{"formula": "a single Mo adatom on Al(111) with Ga in a quarter of its top layer", "xc": "r2SCAN+rVV10", "remark": "this method missed its lab check on metal adatoms; functionals disagree on its spin; the added element's arrangement is assumed; one such structure, met by chance", "adsorption energy relative to the gas-phase atom after incorporation into or restructuring of the surface [eV]": -3.022}
{"formula": "single W adatom on O-covered Cu(100) (θ_O = 0.25 ML)", "xc": "r2SCAN+rVV10", "remark": "this method missed its lab check on metal adatoms; a lower site may have been missed; the added element's arrangement is assumed; one such structure, met by chance", "adsorption energy relative to the gas-phase atom after incorporation into or restructuring of the surface [eV]": -9.419}